Mg₂AlCr₃S₈ (R3̄m, No. 166) | r2SCAN meta-GGA | density 3.07 g/cm³ | energy above competing phases 1 meV/atom | cohesive energy 4.22 eV/atom
Tm₄Mn₄Sn₇ (I4/mmm, No. 139) | r²SCAN+DMFT at 600 K with a fixed double counting, paramagnetic (remark: 4f levels left out; 4f moments left out) | paramagnet's gap by DMFT 0.0 eV | largest instantaneous local moment along one axis by DMFT 3.45 μB | paramagnet's largest lasting local moment along one axis by DMFT 3.22 μB